First-principles data

1. Pt₁₂AgIn₃ (P4/mmm): r2SCAN electronic density of states N(E_F) with SO coupling 0.84 per eV per atom
2. Ba₂IrGa₇ (P4̄m2): r2SCAN electronic density of states N(E_F) with SO coupling 0.38 per eV per atom
3. CaZnSb₂ (I4/mmm): r²SCAN+rVV10 electronic density of states N(E_F) with SO coupling 0.13 per eV per atom
4. Hf₃Pd₂CuAl₃ (P6̄2m): r2SCAN electronic density of states N(E_F) with SO coupling 0.40 per eV per atom
5. BaNiAuP (P4/nmm): r2SCAN electronic density of states N(E_F) with SO coupling 0.61 per eV per atom
6. Fe3Co2Ir4 (C2/m): r2SCAN electronic density of states N(E_F) with SO coupling 0.75 per eV per atom, cohesive energy with SOC 5.45 eV per atom
7. La₂Pd₆SbP (Pmmn): r2SCAN electronic density of states N(E_F) with SO coupling 0.38 per eV per atom
8. TiTa₂Fe₈Al (P3m1): r2SCAN electronic density of states N(E_F) with SO coupling 0.64 per eV per atom, cohesive energy with SOC 5.15 eV per atom
9. La₂Ni₂Sn₃ (Cmcm): r2SCAN electronic density of states N(E_F) with SO coupling 0.48 per eV per atom
10. Ag₅Sn₃ (Cmcm): r2SCAN electronic density of states N(E_F) with SO coupling 0.37 per eV per atom
11. Hf₂VPt₉ (P4/mmm): r2SCAN electronic density of states N(E_F) with SO coupling 0.37 per eV per atom, cohesive energy with SOC 6.16 eV per atom
12. Rh₃PtSn₄ (Pm): r2SCAN electronic density of states N(E_F) with SO coupling 0.38 per eV per atom